Calculated properties

When H2 adsorbed on bare cobalt(0001) (surface cell area 0.84 nm², p = 10 Pa) is calculated with transition-state theory on rev-vdW-DF2//r2SCAN+rVV10 (remark: this method missed its lab check on desorption), the log10 of the fractional coverage of physisorbed or chemisorbed intact molecules in equilibrium with the gas at 250 °C, not counting reactions is -6.9.

We ran LAK on LuPtGa (#62) (r2SCAN cell and atomic positions, with c > a > b) and found that its ballistic-limit conductance per cross-sectional area, current crossing the (111) plane is 0.540 ×10¹⁵ S/m².

We ran ωB97M-V/SMD//B3LYP-D4 with no outer waters on the aqueous [Ce(OH)3(H2O)3] complex (spin doublet, distorted octahedral coordination) and found that its Ce charge in Knizia's intrinsic atomic orbital scheme is 1.31 e, its average net charge per water ligand from IAO population analysis is 0.13 e, its average IAO charge per hydroxide ligand is -0.56 e, its partial charge on the most positive H atom from intrinsic atomic orbital analysis is 0.424 e and its atomic spin population of cerium is 1.02.

When gaseous CClBr3 (name: tribromochloromethane) is calculated with CCSD(T)//ωB97X-D3(BJ) (remark: not checked against measurements; spin-contaminated), the anion vertical electron detachment energy (VEDE) is 2.78 eV.